DFT results

Within optB88-vdW, BaSrAu2Si4P6 in No. 6 (remark: doubtful: it includes the strain energy of another functional's geometry) is found to have an enthalpy of mixing ΔH_mix from the P21/m end members BaAuSi2P3 and SrAuSi2P3 of 2.403 meV atom⁻¹.